[hybrid DFT (HSE06)] Ga dangling bond (backed by two As and one O) with an added S near the Al2O3/cation-terminated In0.5Ga0.5As(001) interface, 0.4 Å into the In0.5Ga0.5As from interface 1, the upper cation-terminated (001) face of In0.5Ga0.5As against Al2O3 (remark: one site in one model; one charge is only metastable; a lower structure may be missing; the passivant also bonds to other atoms; this method missed its lab check): +1/0 CTL relative to the In0.5Ga0.5As VBM = 0.89 eV, 0/-1 CTL relative to the In0.5Ga0.5As VBM = -0.15 eV